First-principles data

* the 180° domain wall on (21-30) in wurtzite ZnO, an IDB* with a kink every 2½ cells, whose step moves those kinks, at +3% biaxial strain across the polar axis: HSE06 on r²SCAN+rVV10 geometries (remark: not checked against measurements) domain-wall energy 135.9 mJ/m², energy barrier for domain-wall motion by one step, per unit area 56.9 mJ/m²
* thermal ALD of TiSi2 on Si-terminated C49-TiSi2(021) (axes a < c < b) from TiI4, then SiH4, then H2, doses: 10 Pa for 2 s then 100 Pa for 10 s then 100 Pa for 10 s, with 5 s purges: a mean-field microkinetic model on RPBE//rev-vdW-DF2 (worse than guessing on published processes) (remark: this model missed its lab check; some by-products' volatility is assumed; no growth of TiSi2; that may be false, as this functional puts deposition too far uphill; not yet steady) net GPC (Si, 200 °C) 0.00 atoms/nm², net GPC (Ti, 200 °C) -0.013 atoms/nm²
* Ge–H oxidation in GeH(SiH<sub>3</sub>)F–H (SiGe cluster model) by H<sub>2</sub>O<sub>2</sub>(aq), 3 further explicit waters, etchant at 1 mol/L, multistep oxidation: B3LYP-D4/C-PCM (remark: this method missed its lab check; ωB97M-V's barriers for Ge and SiGe are far above those from measured etch rates) G(top) − G(bottom) at 25 °C for the two points that set the ωB97M-V barrier 126.4 kJ mol⁻¹
* reactant complex of the gas-phase protolysis Rh(Me-amd)(CO)2 + HCl → RhCl(CO)2 + HMe-amd, singlet; HMe-amd: N,N'-dimethylacetamidine, Me-amd: N,N'-dimethylacetamidinate: ωB97M-V//ωB97X-D3(BJ) (remark: not checked against measurements) H − H(separated reactants) at 298 K -30.9 kJ mol⁻¹
* interstitial hydrogen in amorphous indium gallium oxide (In:Ga = 1:2), mean over samples: HSE06 (relaxed in HSE06) + transition-state theory with r²SCAN prefactors (remark: a learned potential made the glass; the activation energy is too high, to judge by measurements) log10 D (cm²/s) at 100 °C, q = +1 -19.5, log10 D (cm²/s) at 200 °C, q = +1 -15.6, log10 D (cm²/s) at 300 °C, q = +1 -13.1, log10 D (cm²/s) at 400 °C, q = +1 -11.4
* CsCl-type IrGa (Pm-3m), r2SCAN structure: PBEsol + Boltzmann transport with a constant relaxation time (remark: the same calculation in r2SCAN missed its lab check on Hall coefficients for a constant mean free path; the mean Hall coefficient's sign depends on the scattering that is assumed) ordinary low-field Hall coefficient R<sub>H</sub> at 295 K (negative for electrons) 0.801 ×10⁻¹⁰ m³/C
* La<sub>3</sub>Os (Pnma, orthorhombic), r2SCAN structure, axes c < a < b: LAK ballistic-limit conductance per cross-sectional area, current crossing the (001) plane 0.180 ×10¹⁵ S/m², ballistic-limit conductance per cross-sectional area, current crossing the (100) plane 0.209 ×10¹⁵ S/m², ballistic-limit conductance per cross-sectional area, current crossing the (010) plane 0.239 ×10¹⁵ S/m², ballistic-limit conductance per cross-sectional area, current crossing the (110) plane 0.222 ×10¹⁵ S/m², ballistic-limit conductance per cross-sectional area, current crossing the (101) plane 0.196 ×10¹⁵ S/m², ballistic-limit conductance per cross-sectional area, current crossing the (011) plane 0.209 ×10¹⁵ S/m²
* O vacancy near the o-Hf<sub>0.5</sub>Zr<sub>0.5</sub>O<sub>2</sub>(100)/a-SiO<sub>2</sub> interface, 0.3 Å into the orthorhombic Hf0.5Zr0.5O2 from interface 2, at a site bonded to 1 Hf + 1 Si + 1 Zr, Fermi level at the VBM of orthorhombic Hf0.5Zr0.5O2, against O2 molecules: hybrid DFT (HSE06) (remark: one site in one model; not checked against measurements) formation energy of the defect with charge q = 0 5.60 eV, formation energy of the defect with charge q = -1 10.69 eV, formation energy of the defect with charge q = -2 16.13 eV
* amorphous SiO2 with 4.1 OH per nm², tetrakis(tert-butoxo)hafnium adsorbed on a full inhibitor layer of (dimethylamino)trimethylsilane (bound by SiMe3(NMe2) + H* → SiC3H9* + C2H7N; 2.8 per nm²), less one molecule per cell,, 1.45 nm² cell: r²SCAN+rVV10 (remark: one patch of a glass that a learned potential made; the slab has a lower form) minimum Hf(molecule)–H(inhibitor) distance 3.03 Å, height of the precursor Hf atom above the topmost heavy atom of the undisturbed layer 2.3 Å, Q<sub>Bader</sub>(adsorbate) 0.02 e
* Ni/Si-terminated NiSi(111) with adsorbed H<sub>2</sub>: optB88-vdW//rev-vdW-DF2 (remark: the same calculation in rev-vdW-DF2 missed its lab check on binding energies) harmonic ΔG<sub>ads</sub> at 200 °C, 10 Pa 0.56 eV, harmonic ΔG<sub>ads</sub> at 300 °C, 10 Pa 0.69 eV, harmonic ΔG<sub>ads</sub> at 400 °C, 10 Pa 0.81 eV
* gas-phase DEA reaction ReO<sub>2</sub>F<sub>3</sub> + e⁻ → ReOF<sub>3</sub>⁻ + O: PBE0-D3(BJ)//ωB97X-D3(BJ) (remark: not checked against measurements) thermochemical threshold E<sub>th</sub>(0 K) 2.77 eV
* aqueous [Ru(H2PO4)(H2O)5]⁺, octahedral, singlet, ligand bound by 1 phosphoryl O, protonated at phosphoryl O ×2; ligand, in any protonation state: phosphate: ωB97M-V/SMD//B3LYP-D4 with 12 explicit outer waters total charge on the outer waters from IAO population analysis 0.28 e